Computed values

Task: estimate the GGA-PBEsol result for Ba₃CaRu₂O₈Cl (C2/m, no. 12) (near configuration).
Answer: mean density of states in a window of roughly ±0.4 eV centred on EF 0.535 states/eV per atom and energy change ΔE on forming the pair from isolated defects -0.696 eV

Task: estimate the v2-sregTM result for MgRh₂Al (P4/mmm, no. 123).
Answer: mean density of states in a window of roughly ±0.4 eV centred on EF 0.305 states/eV per atom